Q: What does vdW-DF2 give for Sn6AuCu3 [R-3m, rhombohedral] (-3% strain along [0001], no Poisson relaxation)?
A: The theoretical band gap is 0.0 eV.

Task: estimate the rev-vdW-DF2 result for InSeI [P3m1, trigonal] (in the InSeBr lattice).
Answer: theoretical band gap 0.9 eV

Q: What does hybrid DFT (HSE06) give for Ga3NAs2 [I-4m2, tetragonal] (biaxial ε_∥ = +1.6%, (001) plane)?
A: The theoretical band gap is 0.4 eV.

Task: estimate the hybrid DFT (HSE06) result for Mg4Ba4AsP3O2 [Amm2, orthorhombic] (biaxial ε_∥ = -4.5%, (010) plane).
Answer: theoretical band gap 0.6 eV

Q: What does BLYP give for MoIr3 [P63/mmc] (-1.5% biaxial strain in the (0001) plane, other dimensions held)?
A: The theoretical band gap is 0.0 eV.

Q: What does DD-PBE0 give for TaRb3Te4 [I-43m, cubic] (biaxial ε_∥ = +1.2%, (001) plane)?
A: The theoretical band gap is 2.6 eV.

Task: estimate the SCC-DFTB+LJ (tight binding) result for C34H22S4 [C2/m].
Answer: theoretical band gap 1.0 eV

Task: estimate the HSE06+D3(BJ) result for C7H7IN2O [P-1, triclinic].
Answer: theoretical band gap 2.9 eV